Calculated properties

According to DFT (PBEsol), aluminum incorporated on the germanium sublattice (Al_Ge) (9-fold site) in CuCo2Ge2 (P2/c, monoclinic) (1 of 12 replaced) (remark: doubtful: it relaxed to a cell whose proportions differ from the given one's by over 8%) has a density of states within about 0.4 eV of the Fermi level of 0.596 states/eV per atom, a spin polarisation near the Fermi level of -4.03 %, a net spin moment of the cell of 2.497 μB and a largest spin moment on one atom of 0.326 μB. At the HSE06 hybrid DFT level, BeZn3Se4 (P-43m, cubic) shows a longitudinal speed of sound in a polycrystal of 4.715 km/s, a transverse speed of sound in a polycrystal of 2.603 km/s and an elastic Debye temperature of 310.6 K. According to rMS-RPBEl, a neutral nickel-site vacancy (V_Ni) in Sc2IrNi3 (R-3m, rhombohedral) (cell size N_atoms = 24) has a density of states within about 0.4 eV of the Fermi level of 0.881 states/eV per atom. At the r2SCAN meta-GGA level, F substituting for O (site 3 of 3) in La2CrO6 (C2/c) (1 in 24) shows a net spin moment of the cell of 1 μB and a largest spin moment on one atom of 0.787 μB. At the r2SCAN+rVV10 level, lead incorporated on the tin sublattice (Pb_Sn) in chalcopyrite ZnSnP2 (I-42d, tetragonal) (1 of 10 replaced) shows a theoretical widest gap near the Fermi level of 1.082 eV and a theoretical gap between filled and empty levels of 1.082 eV. Experiment gives undoped ZnSnP2 (I-42d) a band gap of 1.66 eV (298 K, direct). At the DFT (PBEsol) level, vanadium incorporated on the tantalum sublattice (next to 8 Mo and 6 Ta) in Ta3Mo5 (I4mm, tetragonal) (1 of 12 replaced) shows a substitution energy of 0.25 eV. According to r2SCAN meta-GGA, a neutral tantalum-site vacancy (V_Ta) (site 3 of 3) in TiTa3NbC5 (Cm, monoclinic) (cell size N_atoms = 30) has a density of states within about 0.4 eV of the Fermi level of 0.251 states/eV per atom. According to DFT-LDA, lithium incorporated on the palladium sublattice (Li_Pd) (5-fold site) in Ca2RhPd3Ge4 (P-4m2, tetragonal) (16.7% Li-doped) has a density of states within about 0.4 eV of the Fermi level of 0.428 states/eV per atom. According to HSE06 hybrid DFT, the (001) face of NiAuSn4 (P21/c, monoclinic) (film thickness 13.2 Å) has a work function of 4.44 eV. According to BEEF-vdW, Zr5TiPt4Ni2 (Pm) (remark: doubtful: it includes the strain energy of another functional's geometry) has a formation energy of -0.79 eV per atom. At the HSE06 hybrid DFT level, tantalum incorporated on the molybdenum sublattice (Ta_Mo) in tetragonal SrMoO4 (1 of 4 replaced) shows a net spin moment of the cell of 1 μB. According to HSE06 hybrid DFT, BaSrPdAg (F-43m) has a density of states within about 0.2 eV of the Fermi level of 0.502 states/eV per atom and a mean Fermi velocity of 5.978 10⁵ m/s. According to r2SCAN meta-GGA, the (110) face of GdCuS2 (P21/c, monoclinic) (film thickness 9.3 Å) has a net magnetic moment of 1.75 μB per atom. At the r2SCAN+D3(BJ) level, ordered HfS0.25Se0.75Te (Pm, monoclinic) shows a theoretical gap between filled and empty levels of 0.000 eV. At the HSE06 hybrid DFT level, a (010) surface slab of Zr2ZnAl (roughly 8 angstroms thick, using the ordered phase's crystallographic axes, outermost aluminum atoms replaced by magnesium) shows a work function of 3.28 eV. At the PBEsol+SOC level, MnFe2Co4Pd2 (P3m1, trigonal) shows a density of states within about 0.4 eV of the Fermi level of 1.148 states/eV per atom, a largest spin moment on one atom of 3.006 μB and a largest orbital moment on one atom, in size of 0.103 μB. At the HSE06 hybrid DFT level, the (110) face of fluorite-type PtSn2 (Fm-3m, cubic) (film thickness 4.6 Å) shows a theoretical band gap of 0.00 eV. At the r2SCAN meta-GGA level, IrSi (P21/c, monoclinic) shows a shortest distance between two atoms of 2.395 Å. At the PBEsol+DMFT level, a neutral cobalt-site vacancy (V_Co) in LaCoAs2 (P4/nmm, tetragonal) (cell size N_atoms = 32) shows a largest lasting moment of a d shell in the paramagnet of 0.512 μB and a largest instantaneous moment of a d shell of 1.482 μB. At the MS-B86bl level, the (11-20) surface of TaNbC (P3m1) (7.8 Å film) shows a work function of 3.26 eV. At the vdW-DF3-opt1 level, Au3AgSn3 (R-3, rhombohedral) (remark: doubtful: it includes the strain energy of another functional's geometry) shows a formation energy of -0.09 eV per atom. At the DFT (PBEsol) level, ordered Cd0.2Hg0.2Zn0.6Se (Cm, monoclinic) shows an onset of strong absorption (10 per μm) of 2.192 eV, a reflectance at 589 nm of 27.87 %, a refractive index at 589 nm of 3.174, a refractive index at 193 nm of 1.940 and an extinction coefficient at 193 nm of 1.753. At the rVV10 level, a neutral Ti vacancy in TiClI2 (Cmcm) (32-atom cell, from the pure elements) (remark: doubtful) shows a formation energy of 1.92 eV. According to WC, manganese incorporated on the rhodium sublattice (Mn_Rh) in CaAgRhH6 (F-43m, cubic) (1 of 4 replaced) (remark: doubtful: it includes the strain energy of another functional's geometry) has a substitution energy of 2.18 eV. At the HSE06 hybrid DFT level, the (101) face of LaTiSb2 (P4/nmm, tetragonal) (film thickness 11.9 Å) shows a theoretical band gap of 0.00 eV. At the r2SCAN meta-GGA level, Se substituting for Cl in CsYSnCl6 (P312) (2.78% Se) shows a mean distance from the doped site to its 2 nearest neighbours of 2.704 Å. At the DFT (PBEsol) level, Ba2H2BrCl3 (Pm, monoclinic) shows a formation energy of -1.92 eV per atom. At the WC level, the (11-20) surface of Rh3NiAl6 (P3m1) (6.2 Å film) (remark: doubtful: it includes the strain energy of another functional's geometry) shows a surface energy of 1.83 J/m². According to r2SCAN+SOC, a neutral titanium antisite on the platinum site (Ti_Pt) in TiIrPt2 (P4/mmm, tetragonal) (cell size N_atoms = 32) has a density of states within about 0.4 eV of the Fermi level of 0.510 states/eV per atom. According to PET-OMat-S (machine-learned potential), a neutral B interstitial in Sr2Mg3GaSn4 (P-4m2) (30-atom cell, from the pure elements) has a formation energy of 2.28 eV. According to r2SCAN+D3(BJ), O substituting for F (site 2 of 6) in a sheet of ZnBi2F12 (2.78% O) has an electron affinity of 8.21 eV. According to r2SCAN meta-GGA, a neutral sulfur-site vacancy (V_S) (site 2 of 2) in Y8SiSe3S4 (R-3m, rhombohedral) (32-atom cell, μi = μi(pure element)) has a formation energy of 4.90 eV.